Crystal & Symmetry & System & Functional & Remark & Static dielectric constant κ \\
\hline
RbYLuF7 & Amm2 & on the lattice of CsYLuF7 & PBEsol & - & 10.5 \\
orthorhombic GeSi5 & #44 & uniaxial strain ε = -0.75% along [010] & PBEsol & doubtful & 13.9 \\
trigonal LiYTe2 & #164 & - & PBEsol & - & 20.0 \\
NaInSnO4 & I-4 & on the lattice of NaInGeO4 & PBEsol & - & 6.7 \\
rhombohedral CsScS2 & #166 & - & r2SCAN & - & 14.1 \\
orthorhombic MgHfGeO5 & #36 & - & r2SCAN & - & 13.4 \\
tetragonal YInV2O8 & #82 & - & r2SCAN+D3(BJ)-ATM & - & 17.6 \\
orthorhombic ScGaAl2N4 & #65 & - & PBEsol & - & 34.3 \\
NaLi3ZrSe4 & P-43m & - & PBEsol & - & 6.3 \\
GaAlP2 & Pmm2 & - & r2SCAN+D3(BJ)-ATM & - & 10.3 \\
tetragonal MgIn2SiN4 & #121 & - & PBEsol & - & 10.9 \\
Pb3S2BrCl & Cm & - & PBEsol & doubtful & 35.1 \\